## CaMg<sub>4</sub>Pd<sub>2</sub> (P4<sub>2</sub>/mnm, no. 136)
HSE12s results
average DOS within approximately ±0.4 eV of the Fermi level: 0.364 states/eV per atom

## Ta<sub>4</sub>Pt<sub>2</sub>CoNiCu<sub>4</sub>Al<sub>4</sub> (I-42m, no. 121)
HSEsol results
average DOS within approximately ±0.4 eV of the Fermi level: 0.276 states/eV per atom
energy of mixing ΔE<sub>mix</sub> (reference states: Ta<sub>2</sub>PtNiCu<sub>2</sub>Al<sub>2</sub> and Ta<sub>2</sub>PtCoCu<sub>2</sub>Al<sub>2</sub>, both in space group P-4m2): -0.404 meV atom⁻¹

## Ag<sub>2</sub>FeSnSe<sub>2</sub>S<sub>2</sub> (Pc, no. 7)
PBEsol results
remark: not the ground state
average DOS within approximately ±0.4 eV of the Fermi level: 0.376 states/eV per atom
near-E<sub>F</sub> spin polarization: -64.49 %
highest spin magnetic moment among all atomic sites: 3.120 μB
energy of mixing ΔE<sub>mix</sub> (reference states: Ag<sub>2</sub>FeSnSe<sub>4</sub> and Ag<sub>2</sub>FeSnS<sub>4</sub>, both in space group Pmn21): 0.707 meV atom⁻¹

## AgCu<sub>3</sub>Al<sub>6</sub> (P3m1, no. 156), In<sub>Al</sub> (site 4 of 6), substituted fraction x = 1/24
SOGGA results
average DOS within approximately ±0.4 eV of the Fermi level: 0.280 states/eV per atom

## hcp Co, Al<sub>Co</sub>, substituted fraction x = 1/36
PBEsol results
average DOS within approximately ±0.4 eV of the Fermi level: 0.999 states/eV per atom
near-E<sub>F</sub> spin polarization: -43.62 %
highest spin magnetic moment among all atomic sites: 1.653 μB

## YIr<sub>2</sub> (P6<sub>3</sub>/mmc, no. 194)
LDA results
average DOS within approximately ±0.4 eV of the Fermi level: 0.565 states/eV per atom

## AuInSn (F-43m, no. 216), He<sub>i</sub><sup>×</sup>, cell size N<sub>atoms</sub> = 24
PBEsol results
remark: doubtful
average DOS within approximately ±0.4 eV of the Fermi level: 0.310 states/eV per atom

## HfNbSn<sub>2</sub>S<sub>8</sub>, Vac<sub>Sn</sub><sup>×</sup> (site 2 of 2) in a sheet, cell size N<sub>atoms</sub> = 36
r2SCAN+D3(BJ)-ATM results
average DOS within approximately ±0.4 eV of the Fermi level: 0.262 states/eV per atom

## Ni<sub>2</sub>AuSn (I4/mmm, no. 139), As<sub>Sn</sub>, substituted fraction x = 1/8
r2SCAN results
average DOS within approximately ±0.4 eV of the Fermi level: 0.569 states/eV per atom

## LaGa<sub>6</sub> (P4/nbm, no. 125)
rMS-RPBEl results
average DOS within approximately ±0.4 eV of the Fermi level: 0.250 states/eV per atom

## Li<sub>2</sub>Ga<sub>22</sub>Ge<sub>3</sub> (P1, no. 1), distant dopant pair
HSE06 results
average DOS within approximately ±0.4 eV of the Fermi level: 0.319 states/eV per atom

## ordered Hf<sub>0.5</sub>Zr<sub>0.5</sub>Ga<sub>3</sub> (P4/mmm, no. 123)
HSE06 results
average DOS within approximately ±0.4 eV of the Fermi level: 0.339 states/eV per atom